Computed values

* ScInCO (space group #166): SevenNet-0 (machine-learned potential) (remark: without LO-TO splitting) top zone-centre optical mode 505 cm⁻¹
* ScIr2NiB (space group #123): SevenNet-0 (machine-learned potential) (remark: without LO-TO splitting) top zone-centre optical mode 556 cm⁻¹